Computed values

r2SCAN ΔSCF on r2SCAN+rVV10 geometries predicts that an O atom (bonded to C; 5.3 Å above the adsorbate-free surface's top heavy atom) of intact adsorbed W(CO)6 on bare monoclinic ZrO2(-111) (coverage 0.75 per nm²) (remark: its lab check passed, but had no case like this) has a core-level O 1s binding energy (from the vacuum level of the adsorbate-free surface, calibrated to one measured line) of 537.75 eV, a core-level O 1s binding-energy shift (relative to the substrate's own line) of 2.60 eV, an initial-state part of the O 1s shift (relative to the substrate's own line) of 1.84 eV and a final-state (screening) part of the O 1s shift (relative to the substrate's own line) of 0.76 eV.
PBEsol ΔSCF on r2SCAN+rVV10 geometries gives an F atom (in BF2; bonded to B) of reacted BF3 (split into BF2 (on Al and N) and F (on Al)) on pristine AlN (10-10) facet (coverage 1.08 × 10¹⁴ cm⁻²) (remark: not checked against measurements; other products may be lower) a core-level F 1s binding-energy shift (relative to F bonded to B in gaseous BF3) of -2.27 eV.
r²SCAN predicts that zinc(II) selenide [F-43m] (pure shear stress on the (111) plane in the [1-10] direction) has a strain energy (at 21% shear strain) of 66.1 meV/atom, a strain energy (at 24.5% shear strain) of 87.5 meV/atom, a strain energy (at 28% shear strain) of 110.8 meV/atom, a strain energy (at 31.5% shear strain) of 135.6 meV/atom, a strain energy (at 35% shear strain) of 161.5 meV/atom and a strain energy (at 38.5% shear strain) of 187.8 meV/atom.
r²SCAN predicts that oxygen interstitial (O_i) in a-In-Ga-Zn-O with In:Ga:Zn = 1:4:1 (site where the defect resides as a peroxide in charge state 0, first O coordinated by Ga (1.92, 1.95 Å), second O by Ga (2.03 Å) and Zn (2.06 Å), Fermi level at the conduction band minimum, relative to ½O2) (remark: a learned potential made the glass; not checked against measurements, and a related check on crystals missed; one site in one model; includes a lasting rearrangement of the glass) has a formation energy (charge -2) of -1.37 eV.
HISS gives the C–vacancy complex (C_{O}–V_{O}) in baddeleyite-type hafnium dioxide (at O sites with 4 Hf neighbors (average 2.20 Å) and 3 Hf neighbors (average 2.08 Å), spin moment 0 μB in the +2 charge state and 1 μB in the +1 charge state, with the +2 charge state in a metastable structure) (remark: one charge is never the lowest (negative U)) a mass-weighted displacement ΔQ between the charge states (+2/+1) of 5.88 amu^½ Å and a largest displacement of an atom between the charge states (+2/+1) of 0.68 Å.
HSE predicts that B on Si's site next to interstitial Mn in diamond cubic Si [Fd-3m] (net spin 5 μB at charge +1 and 4 μB at charge 0) (remark: such values missed their lab check) has an emission width at 0 K (electron capture at charge +1) of 0.09 eV and an emission width at 0 K (hole capture at charge 0) of 0.12 eV.
BEEF-vdW on rev-vdW-DF2 geometries gives an ordered monolayer of the sulfonic acid C6H6O3S (R-SO3H → RSO3* + ½ H2, R = phenyl) on adsorbate-free TiN(100) (remark: not checked against measurements; a small difference, which magnifies errors) a reaction energy per added molecule (on going from 3.20 to 3.74 per nm², negative if favourable) of -1.2 eV and a reaction energy per added molecule (on going from 3.74 to 4.48 per nm², negative if favourable) of -0.6 eV.
LAK on r2SCAN geometries gives an O atom (bonded to 4 Zn; 2.87 Å from the defect) at interstitial H (charge -1; as a hydroxyl; nearest metals Ga at 2.4 Å, In at 2.5 Å, Ga at 2.5 Å, Zn at 2.6 Å and Zn at 2.6 Å) in a-In–Ga–Zn–O with cation ratio In:Ga:Zn = 5:1:6 (remark: such values missed their lab check; a learned potential made the glass; it may ionize in a larger cell; metals trap two of the electrons, and in HSE06 such forms are almost never as stable as charge +1; includes a lasting rearrangement of the glass) a quadrupole coupling C_Q of ¹⁷O of 1.48 MHz.
r²SCAN gives Pd2Al3(10-10) [P-3m1] (D513 structure, 18.2 Å slab, relaxed in the 1×1 cell, cut between atomic planes 1.22 Å apart, with Al outermost on one side and Pd and Al on the other, on the side cut with Al outermost, for the Al atom 2.43 Å below the outermost atom) an outward displacement from the bulk site of -0.07 Å, a lateral displacement from the bulk site of 0.02 Å, a Bader charge of 1.68 e and a shortest Al-Pd distance of 2.513 Å.
HSE predicts that W on Si's site in Si2CN4 [Aea2] (remark: spin-orbit coupling matters here, and is left out; less sure for a partly filled d or f shell; a charge may not be stable; the carriers may be the host's own; the host's gap may be too narrow) has a transition level above valence band (-3/-4) of 5.65 eV and a transition level below conduction band (-3/-4) of 0.14 eV.
HSE06 ΔSCF on r2SCAN geometries predicts that an In atom (neighbours O at 2.06, 2.17, 2.17, 2.22 and 2.23 Å; H at 1.92 Å; nearest metal In at 2.97 Å; 1.92 Å from the defect) at interstitial H (charge -1; as H on metal; nearest metals In at 1.9 Å, In at 2.0 Å, In at 2.2 Å, In at 3.0 Å and Zn at 3.3 Å) in amorphous In-Zn mixed oxide with a molar In-to-Zn ratio of 2:1 (remark: not checked against measurements; a learned potential made the glass; usually not the lowest form at this charge; includes a lasting rearrangement of the glass; without the cell's charged background, about 0.2 eV higher per unit of positive charge) has a core-level In 3d binding-energy shift (relative to its element's mean in the defect-free film) of -0.09 eV.
HSE06-D3(BJ)//r2SCAN+rVV10 gives the reaction O-GaEt2* + O3 → O-GaEt(CH2CH2-OOOH)* (oxidant's insertion; following O-H* + GaEt3 → O-GaEt2* + C2H6; the grafted Ga is bonded to one O and one OH of the surface) on OH-terminated α-cristobalite SiO2(101), 4.9 single SiOH/nm² (1.63 nm² supercell) (remark: not checked against measurements; a higher saddle may lie on the way; a lower path may exist; one determinant describes ozone poorly) a transition-state energy (relative to the separated reactants) of 0.07 eV and a reverse barrier of 2.34 eV.